Computed values

strontium hafnate (SrHfO3) (space group Cmcm), under biaxial strain of +2% in the (001) plane, other dimensions fixed; DFT-HSE06; calculated VBM–CBM gap: 5.56 eV; vs experimental value: unstrained SrHfO3 (cubic perovskite, Pm-3m): band gap = 6.1 eV
ScPdPtSn (space group F-43m); r2SCAN+SOC; calculated VBM–CBM gap: 0.00 eV
Sb2S2Te (space group C2/m); optB86b-vdW; calculated VBM–CBM gap: 0.74 eV
CsKNa2Te2 (space group P4mm), +2.4% biaxial strain in the (110) plane, other dimensions held; DD-RSH-CAM; calculated VBM–CBM gap: 3.36 eV
Li4ZrS4 (space group I-42m); WC; calculated VBM–CBM gap: 2.80 eV
Sr2GaSi (space group C2); DFT-PBEsol; calculated VBM–CBM gap: 0.00 eV
ordered SrAl0.5In1.5 (space group Cm); DFT-HSE06; calculated VBM–CBM gap: 0.00 eV
Sc6Cu4AlIn (space group I4/mmm); AM05; calculated VBM–CBM gap: 0.00 eV
beta-tungsten, -0.75% equibiaxial strain in (001); mBEEF; calculated VBM–CBM gap: 0.00 eV; vs experimental value: unstrained W (β, Pm-3n): band gap = 0 eV (a metal, no gap)
2H-Si0.5Ge0.5, under biaxial strain of +2.4% in the (0001) plane, other dimensions fixed; M08-HX; calculated VBM–CBM gap: 2.81 eV; vs experimental value: Si0.5Ge0.5 (alloy, amorphous): optical gap = 1.45 eV (film, hydrogenated a-Si,Ge:H, about 50 at.% Ge, glow discharge, Tauc plot)
open-framework silicon (Si24), -0.5% equibiaxial strain in (010); GFN1-xTB (tight binding); calculated VBM–CBM gap: 0.48 eV; vs experimental value: unstrained Si (Si24, Cmcm): band gap = 1.35 eV (quasi-direct)
Hf2Ti2C (space group P-3m1); DFT-HSE06; calculated VBM–CBM gap: 0.00 eV